First-principles data

CoSn2O2F3 in Pc by r2SCAN+U+rVV10 → largest local moment 2.63 μB, E(lowest non-FM order) − E(FM) -12.5 meV per magnetic atom
Ta$_{3}$AgSi (tantalum silver silicide) in C2 by r2SCAN (remark: the magnetic order is undecided) → largest local moment 0.19 μB, saturation magnetisation μ_0M_s 0.01 T, unsigned degree of spin polarisation at E$_{F}$ 0.00 %, E(lowest non-FM order) − E(FM) 0.0 meV per magnetic atom
MnO in P63/mmc by r2SCAN+U → largest local moment 4.09 μB, saturation magnetisation μ_0M_s 0.00 T, E(lowest non-FM order) − E(FM) -90 meV per magnetic atom [experiment: MnO (Fm-3m): ordered moment = 4.79 μB (for Mn)]
HfVPd6 in Fm-3m by r2SCAN → largest local moment 1.90 μB, saturation magnetisation μ_0M_s 0.17 T, unsigned degree of spin polarisation at E$_{F}$ 62 %, E(lowest non-FM order) − E(FM) 13.5 meV per magnetic atom
BaSr5As3 in P-1 by r2SCAN (remark: the magnetic order is undecided) → largest local moment 0.09 μB, saturation magnetisation μ_0M_s 0.00 T
TbFe2Al2B in P4/mmm by r2SCAN (remark: 4f moments left out) → largest local moment 1.80 μB, saturation magnetisation μ_0M_s 0.00 T, unsigned degree of spin polarisation at E$_{F}$ 0.00 %, E(lowest non-FM order) − E(FM) -56 meV per magnetic atom
TiSi$_{2}$ (titanium silicide) in I4/mmm by r2SCAN → largest local moment 0.27 μB, saturation magnetisation μ_0M_s 0.00 T, unsigned degree of spin polarisation at E$_{F}$ 0.00 %, E(lowest non-FM order) − E(FM) -5.8 meV per magnetic atom
YBiCoS$_{5}$ (yttrium bismuth cobalt sulfide) in P$\bar{1}$ by r2SCAN+rVV10 (remark: the magnetic order is undecided) → largest local moment 1.00 μB, saturation magnetisation μ_0M_s 0.07 T, unsigned degree of spin polarisation at E$_{F}$ 99 %, E(lowest non-FM order) − E(FM) 0.0 meV per magnetic atom
ordered YFe$_{2}$Sn$_{0.5}$Ge$_{1.5}$ in Amm2 by r2SCAN → largest local moment 2.77 μB, saturation magnetisation μ_0M_s 0.69 T, unsigned degree of spin polarisation at E$_{F}$ 34 %, E(lowest non-FM order) − E(FM) 15 meV per magnetic atom
CaNiO$_{2}$ (calcium nickel oxide) in Fd$\bar{3}$m by r2SCAN+U → largest local moment 1.70 μB, saturation magnetisation μ_0M_s 0.52 T, E(lowest non-FM order) − E(FM) 3 meV per magnetic atom
Mg$_{5}$CoFe$_{12}$O$_{24}$ (magnesium cobalt iron oxide) in Imm2 by r2SCAN+U → largest local moment 4.03 μB, saturation magnetisation μ_0M_s 0.00 T, E(lowest non-FM order) − E(FM) -23 meV per magnetic atom
Ta-Mo-Mn compound TaMoMn$_{4}$ in P6$_{3}$mc by r2SCAN → largest local moment 2.87 μB, saturation magnetisation μ_0M_s 0.00 T, unsigned degree of spin polarisation at E$_{F}$ 0.00 %